Be2Zn3CdSe4Te2 (space group P1) | PBEsol | cell volume per atom 22.9 Å³ per atom